interstitial H atom in the vicinity of the a-HfO2/a-SiO2 interface (0.8 Å into the amorphous SiO2 from interface 1, bonded to 1 O at charge +1, bonded to 1 Hf at charge -1) was studied in HISS (remark: one site in one model; a metastable level in HSE06; includes a wider rearrangement of the stack; the H stays a proton, with its electrons on the stack's own atoms; not converged with the cell's size; the same calculation in HSE06 missed its lab check), where its (0/-1) charge transition level above the VBM of amorphous HfO2 equals 2.91 eV.